We ran r2SCAN on La2AgAuGe2 [P3m1] and found that its C11 is 162 GPa, its C12 is 63.8 GPa, its C13 is 53.0 GPa, its C33 is 92.4 GPa, its C44 is 42.7 GPa and its C14 is -0.4 GPa.

We ran r2SCAN on LaIr2Zn2B [P4/mmm] and found that its C11 is 374 GPa, its C12 is 96.8 GPa, its C13 is 60.7 GPa, its C33 is 246 GPa, its C44 is 72.6 GPa and its C66 is 104 GPa.